Al3AgY6 in P2_1/m by r2SCAN → formation energy per atom -0.3 eV/atom
K6V3Cl14 in P3 by r2SCAN+U+rVV10 → valence-band separation E_v1 − E_v2 within the VBM spin channel 0.00 eV, depth of the opposite-spin valence-band top below the VBM 2.03 eV